Simulation summary

Formula & System & Functional & Remark & Desorption energy of the etch product [eV] \\
\hline
sixfold-coordinated site on the α-AlF$_3$ (01$\bar{1}$2) surface & reaction Al(dmae)3* → Al vacancy + Al(dmae)3(g) (dmae = 2-dimethylaminoethoxide) at a top Al atom (originally bonded to 6 F), 1.92 nm² surface cell & HSE06-D3(BJ)//r2SCAN+rVV10 & not checked against measurements; a state may be metastable & 5.86 \\